Calculated properties

[DFT (r2SCAN)] Y4ThN5 in C2/m, monoclinic: formation energy = -1.92 eV atom⁻¹
[PBE0] Mg2MnWO6 in R3: formation energy = -2.42 eV atom⁻¹
[DFT (r2SCAN)] Al2GeS in I-42d, tetragonal: net magnetization = 0.00 μB per atom
[DFT (r2SCAN)] CsAg in Pm-3m: formation energy = 0.11 eV atom⁻¹
[DFT (r2SCAN)] LiTl2As in R3m: bulk modulus = 21 GPa
[DFT (r2SCAN)] CsTbS2 in P63/mmc, hexagonal: energy separation to the next conduction band at the CBM = 0.58 eV, minimum VB1–VB2 splitting over states near the VBM = 0.00 eV, minimum eigenvalue of the hole effective-mass tensor = 0.89 mₑ, mh* along the heaviest direction = 10.71 mₑ, splitting between the spin-up and spin-down valence band maxima = 0.00 eV, separation ΔE between the top valence band and the next lower band at the hole band edge = 0.00 eV
[DFT (r2SCAN)] Ti3InC2 in P63/mmc, hexagonal: density ρ = 5.84 g cm⁻³, formation energy with respect to competing phases = -16 meV per atom, cohesive energy per atom = 6.17 eV atom⁻¹, DOS(EF) = 0.27 per eV per atom
[HSE06+D3] CaHgO2 in R-3m: V/N = 16.8 Å3/atom
[DFT (PBEsol)] V3SiC2 in P63/mmc, hexagonal, O in dilute solid solution: C-site substitutional solution enthalpy of O = -2.41 eV, ΔH_sol(O on C site) at saturation = 1.65 eV, volume change per O atom substituting for C = 1.9 Å^3
[DFT (r2SCAN)] Zn15CrHf16O48 in P1, triclinic: V/N = 11.8 Å3/atom
[G₀W₀@r2SCAN] PbHgO2 in R-3m: computed Eg^QP (G₀W₀) = 2.22 eV
[r2SCAN, without spin-orbit coupling, over all directions] MgSnP2 in I-42d, tetragonal: electron band mass = 0.19 mₑ
[r2SCAN+rVV10] Cd3Al2Ge3O12 in Ia-3d: V/N = 10.9 Å3/atom
[DFT (r2SCAN)] La2ZnNiO6 in R-3, rhombohedral, (21-31) facet, no spin (remark: may be polar): surface formation energy = 1.69 J/m2
[DD-r2SCANH with spin-orbit coupling] BaTi2O5 in C2, monoclinic: offset of the lowest direct gap above the band gap computed with DD-r²SCANH = 0.52 eV
[RPBE] Cu2GeSe2S in Imm2, orthorhombic, (010) facet: DFT-RPBE adsorption energy E_ads of O = 2.13 eV, adsorption energy of OH calculated with the RPBE functional = 1.17 eV, RPBE adsorption energy difference ΔE_O − ΔE_OH = 0.96 eV
[DFT (r2SCAN)] MgZr2N3 in Pnma, orthorhombic, oxygen interstitial (O_i): binding energy for single-O insertion = 0.28 eV, volume change on inserting one O atom = 12.0 Å^3, net cell magnetic moment change ΔM for one added O atom = 0.00 μ_B
[r2SCAN+rVV10] Ag24RhP7Te32 in P1, triclinic: density ρ = 6.31 g cm⁻³, formation energy with respect to competing phases = 120 meV per atom, cohesive energy per atom = 2.89 eV atom⁻¹
[DFT (r2SCAN)] CoNiSi4 in P4/mmm, tetragonal: shear modulus = 89 GPa, Young's modulus E = 230 GPa
[the study of a defect (r2SCAN, against HSE06's band edges)] Al2CO in R-3m, interstitial S: defect formation energy at mid-gap under the most favorable growth conditions = 5.23 eV, energy to form the interstitial from its elemental reservoir at a mid-gap Fermi level = 3.12 eV
[DFT (r2SCAN)] Ca2Zn7 in R-3m, rhombohedral, (0001) facet: surface formation energy = 0.94 J/m2
[r2SCAN+U] Sr2YCu2NbO8 in P4/mmm, tetragonal: density ρ = 5.80 g cm⁻³, formation energy with respect to competing phases = 45 meV per atom
[DFT (r2SCAN)] Mo3PdPtN in P213, neutral N vacancy, N-rich: E_f = 2.75 eV
[the study of adsorption in HSE06+D4 (starting from r2SCAN's structures)] ThAuAl2 in Cmcm, orthorhombic, (112) facet: COOH adsorption energy (HSE06+D4) = -2.42 eV, HCOO adsorption energy (HSE06+D4) = -3.74 eV, COOH adsorption energy minus HCOO adsorption energy using HSE06 with Grimme's D4 dispersion correction = 1.317 eV